First-principles data

Crystal  Theory  Nearest-neighbour N_ads–Ru_surf distance [angstrom]  N–H bond distance in the adsorbate [angstrom]
NH3/Ru(10-11)  rev-vdW-DF2  2.19  1.02